Calculated properties

At the GGA-PBEsol level, VMnTlCl<sub>6</sub> (space group P312) shows a magnetization M of 0.8 μ_B/atom. At the GGA-PBEsol level, the Gd<sub>2</sub>Te<sub>3</sub> (100) surface (space group Pnma) (11.9 Å film) shows a magnetization M of 2.8 μ_B/atom. At the GGA-PBEsol level, the (100) surface of Sc4FeRh3 (space group I4/mmm) (8.9 Å film) shows a magnetization M of 0.1 μ_B/atom. At the HLE17 level, the Pd<sub>4</sub>Mn (001) surface (space group I4/m) (5.9 Å film) (remark: not the ground state) shows a magnetization M of 1.0 μ_B/atom. According to HSEsol, the PtCoFe (110) surface (space group I4mm) (9.5 Å film) has a magnetization M of 1.9 μ_B/atom. According to GGA-PBEsol, Dy2CuGa (space group P4/mmm) (remark: not the ground state) has a magnetization M of 2.4 μ_B/atom. According to r2SCAN meta-GGA, the CuMnZr<sub>2</sub> (110) surface (space group P4/mmm) (4.5 Å film) (remark: doubtful) has a magnetization M of 0.3 μ_B/atom. According to GGA-PBEsol, the Rh<sub>4</sub>Cr<sub>3</sub> (100) surface (space group C2/m) (8.2 Å film) (remark: doubtful) has a magnetization M of 0.1 μ_B/atom. At the HSE06 hybrid DFT level, Fe4CoAl (space group P4/mmm) shows a magnetization M of 2.1 μ_B/atom. At the GGA-PBEsol level, the (110) surface of quaternary Heusler CrFeCoGe (space group F-43m) (6.0 Å film) (remark: doubtful) shows a magnetization M of 0.3 μ_B/atom. According to SCAN+rVV10, Ni<sub>3</sub>Co<sub>3</sub>GeSi<sub>5</sub> (space group Pmm2) has a magnetization M of 0.1 μ_B/atom. At the TM level, Ga<sub>5</sub>Al<sub>7</sub>Cr<sub>2</sub>Ti<sub>2</sub> (space group I-42m) shows a magnetization M of 0.2 μ_B/atom. According to HSE06 hybrid DFT, the (001) surface of YCo2In (space group Pmma) (14.1 Å film) has a magnetization M of 0.8 μ_B/atom. At the SOGGA level, Sr2CoOsO6 (space group I4/m) shows a magnetization M of 0.4 μ_B/atom. At the r²SCAN+SOC level, Ti2Ag3 (space group P4/nmm) shows a magnetization M of 0.1 μ_B/atom. According to r²SCAN+D3(BJ), a freestanding sheet of VZrHfS<sub>6</sub> (space group Cm) (2 layers) has a magnetization M of 0.1 μ_B/atom.